## TiN(111), with a full layer of O in the places of the next N, after adsorbing 12.9 Cl per nm², reaction 1/2 Cl2(g) → Cl(surface), 0.93 nm² surface cell
RPBE//r2SCAN+rVV10 results
remark: not checked against measurements; a rebuilt layer, which a real surface needn't reach
mean energy change of the reaction on going from zero to this coverage: -1.09 eV
interval-averaged reaction energy (coverage from 9.7/nm² to the current coverage): -0.97 eV

## clean ruthenium (0001) surface, isopropoxodimethylaluminium adsorbed on a full inhibitor layer of acetic acid (bound by AcOH → C2H3O2* + ½ H2; 7.6 per nm²), 1.57 nm² slab cell, gas phase at 10 Pa
transition-state theory on optB88-vdW//r2SCAN+rVV10 results
remark: not checked against measurements; the inhibitors move aside, over an unknown barrier; with estimated vibrations
lg θ_eq for molecular adsorption at 250 °C, with no reactions considered: -5.3

## isolated neutral Sn–Hg diatomic system, lowest state found, head-on (180° c.m. scattering), c.m. energies
scalar-relativistic PBE0 results
remark: not checked against measurements
distance of closest approach at 1000 eV: 0.768 Å
distance of closest approach at 3000 eV: 0.565 Å

## surface decomposition of CH3I* to CH3* + I* on the Si termination of TaSi2(10-12)
rev-vdW-DF2 results
remark: this method missed its lab check
reaction barrier measured from the adsorbed reactant: 0.60 eV
transition-state energy relative to the gas-phase reactant: 0.00 eV

## the reaction Al(CH3)2I* → Al(CH3)I* + CH3* on Al-terminated γ-TiAl(110)
harmonic transition-state theory on RPBE//rev-vdW-DF2 results
remark: a reactant or product has no intact minimum
log10 of the site-normalized backward rate constant in s⁻¹ at unit coverages, 300 °C: 10.2

## H interstitial in 2:1:1 (In:Ga:Zn) amorphous In-Ga-Zn oxide, mean over sites, Fermi level at the conduction band minimum, against ½H2
HSE06 (relaxed in HSE06) results
remark: a learned potential made the glass; not checked against measurements; some of its traps are shallow in r2SCAN, and may ionise in a larger cell
formation energy in charge state -1: 0.72 eV

## SiOC(CH3)(CHC(CH3)(O))* on Co(0001)
rev-vdW-DF2 results
remark: some starts fell apart, so it may be short-lived
net Bader charge of the adsorbate: -0.18 e
ΔΦ upon adsorption (1 adsorbate per 0.85 nm²): -1.00 eV
highest unscaled harmonic adsorbate frequency ω_max: 3051 1/cm

## dimerized Si(100)-(2×1) with one terminal Si-Cl bond per dimer atom, etch step (*Si)2(*SiCl)Si• + CH3F(g) → (*Si)2(*SiCl)SiF + CH3(g) (the dangling bond taking F from CH3F), 1.18 nm² surface cell
r2SCAN+rVV10 results
Si-F distance at the transition state (a bond that the reaction forms): 1.85 Å
scissile F–C bond length in the transition structure: 1.67 Å
lower bound on the magnitude of the TS imaginary frequency: 681 1/cm